DFT results

HSE06 hybrid DFT gives LaY2Lu3O9 in No. 8 a lattice constant a of 14.07 Å, a unit-cell edge length b of 3.473 Å and a c-axis length of 8.641 Å.

DFT (PBEsol) gives Cu3AsS4 in No. 215 a lattice constant a of 5.227 Å.

DFT (PBEsol) gives YSi3 in No. 139 a lattice constant a of 7.149 Å and a c-axis length of 10.72 Å.

HSE06 hybrid DFT gives the Cu(Pt) defect in cesium tetrachloroplatinate(II) (Cs2PtCl4) in No. 123 (1 in 4) a lattice constant a of 7.576 Å, a c-axis length of 4.718 Å, an average distance from the dopant site to its 4 nearest neighbors of 2.286 Å and a ΔV_atom/V_atom of 0.340 %.